{"compound": "amorphous oxide of In and Ga in the atomic ratio 3:1", "system": "O atom (bonded to 4 In at 2.14 to 2.24 Å), sample 7, generated by quenching, no defect introduced", "method": "r2SCAN with semicore states", "remark": "such values missed their lab check; a learned potential made the glass; the sign means little, as η is near 1", "¹⁷O quadrupolar coupling constant C_Q [MHz]": -1.87}